{"compound": "CuMn2AlO6", "space_group": "P-1", "method": "r²SCAN+U", "mass density [g cm⁻³]": 4.55, "signed distance to the hull of all other phases (positive above) [meV atom⁻¹]": 54}